Simulation summary

Sc₅Sn₃As (space group P6₃/mcm, no. 193) by DFT-HSE06 -> largest unsigned sphere-projected magnetic moment among scandium sites 0.24 μB
Rb3Ce2NpS6 (space group C2/m) by r2SCAN+rVV10 -> 4p-projected electron count per Rb site in the occupied bands 6.0, centroid of the occupied Rb 4p PDOS (E_VBM = 0) -11.91 eV, 5d-projected electron count per Ce site in the occupied bands 1.7, 4f-projected electron count per Ce site in the occupied bands 1.2, centroid of the occupied Ce 4f PDOS (E_VBM = 0) -0.31 eV, 6d-projected electron count per Np site in the occupied bands 1.9